DFT results

As substituting for S (3-fold site) in PbHgS2 (space group R3m) (25% As) was studied in LDA (VWN), where its calculated ε(lowest unoccupied) − ε(highest occupied) equals 0.000 eV.

β-cristobalite silicon(IV) oxide (space group I$\bar{4}$2d, #122) was studied in PBEsol, where its calculated largest eigenvalue gap in the neighborhood of the Fermi level equals 5.781 eV and its calculated ε(lowest unoccupied) − ε(highest occupied) equals 5.781 eV. As measured, SiO2 (quartz, P3121) has a band gap of 9.0 eV (approximate).

SiGeN$_{2}$O (space group P2$_{1}$, #4) was studied in PBE, where its E$_{form}$ equals -1.0 eV atom⁻¹.

F$_{\mathrm{C}}$ in Si$_{7}$C (space group P$\bar{4}$3m, #215) (site fraction 1/4) was studied in LDA (remark: doubtful: it includes the strain energy of another functional's geometry), where its substitution energy E$_{sub}$ equals -2.5 eV.